Calculated properties

Crystal; Symmetry; Case; Functional; Remark; Result; measured
TiSiC2; #156; -1% (0001) biaxial strain; DFT-HSE06; -; computed E_gap 1.81 eV; -
TaSiC2; #156; -; PET-OMAD-S (machine-learned potential); -; bulk modulus B 200 GPa; -
CoPt5GeSi5; #6; -; AM05; doubtful: it includes the strain energy of another functional's geometry; enthalpy of formation -0.63 eV/atom; -
FeCoSi4; #166; P = 10 GPa; DFT-PBEsol; -; DOS within ~0.2 eV of EF 0.553 states/eV per atom; -
Ca2SbTaO6; #87; P = 4 GPa; DFT-PBE; -; "lattice parameter a 5.711 Å; lattice constant c 8.317 Å; crystal density 5.863 g/cm³; mean nearest-neighbor separation 2.103 Å; minimum first-shell coordination distance d_min of Ta 1.972 Å; d_max from Ta to its first coordination shell 1.995 Å"; -
PtCoO2; #166; P = 3 GPa; PET-MAD-S 1.6 (machine-learned potential); -; volume 10.1 Å³/atom; -
ReSeTe; #6; -; r²SCAN+rVV10; -; DOS within ~0.4 eV of EF 0.418 states/eV per atom; -
Sc2GeSiO7; #8; -; SevenNet-0+D3(BJ) (machine-learned potential); -; frequency of the lowest Γ-point optical mode (negative values denote imaginary frequencies) 88.48 1/cm; -
Mn3Si; Fm-3m; -; DFT-PBE; doubtful; "DOS within ~0.2 eV of EF 0.817 states/eV per atom; average Fermi velocity 1.869 10⁵ m/s; near-EF spin polarization 84.32 %; maximum atom-resolved spin moment 2.368 μB"; ordered moment = 1.72 μB (DO3, for Mn, B site)
In3V3N8; #174; -2.4% (0001) biaxial strain; PET-OMat-S+D3(BJ) (machine-learned potential); -; volume 14.3 Å³/atom; -
CaZrCo4Si4; #12; -; DFT-PBEsol; -; computed E_gap 0.00 eV; -
Cu3Zn2Al; #123; -; PET-OMat-S (machine-learned potential); -; enthalpy of formation -0.14 eV/atom; -
Au2Ag3Cu3; #99; -; EAM (force field); -; "VRH shear modulus G 34.81 GPa; modulus of elasticity (Hill average) 95.62 GPa; C11 156.8 GPa; C12 107.5 GPa; C13 116.4 GPa; C33 139.7 GPa"; -
TiNbRu4IrAl3; Amm2; -2.25% biaxial strain in the (100) plane; DFT-PBEsol; doubtful; DOS within ~0.2 eV of EF 0.394 states/eV per atom; -
Mo8N5; #115; -; DFT (LDA); -; computed E_gap 0.00 eV; -
Mg2SSe; P-4m2; -; DFT (LDA); -; volume 23.5 Å³/atom; -